Calculated properties

crystal & symmetry & system & functional & remark & result \\
\hline
Au-Sn-Bi compound Au$_{2}$SnBi & Pmmn, No. 59 & (100) facet, 6.6 Å film & HISS+SOC & - & work function 4.51 eV \\
Hf-Rh-Al compound HfRh$_{2}$Al$_{5}$ & I4/mmm, No. 139 & (100) facet, 6.1 Å film & HSE06 & - & work function 4.54 eV \\
Y2TiNbGe2 & P-4m2 & neutral Y vacancy, 24-atom cell & r2SCAN & - & mean outward shift of the defect site's first shell of neighbours -0.002 Å; largest shift of a host atom 0.116 Å \\
Sr2As & I4/mmm & Ge substituting for As, 1 in 10 & PBEsol & doubtful & net spin moment of the cell 0.459 μB; largest spin moment on one atom 0.015 μB \\